With r²SCAN on HSE06 geometries, we obtain for a Fe-for-Ti substitution (Fe_Ti) in anatase titanium dioxide (charge 0, spin 2, about D2d symmetry, nucleus: Ti with 6 O at 1.88 to 2.01 Å, 3.04 Å from the atom with the most spin, mean of 4 alike) (remark: hardly checked against measurements for such a metal; in a test radical the isotropic part was over 25% off the all-electron value) a ⁴⁷Ti Fermi contact term a_iso of -0.88 MHz and an axial component of the ⁴⁷Ti hyperfine tensor, (A∥ − a_iso)/2 of -0.23 MHz.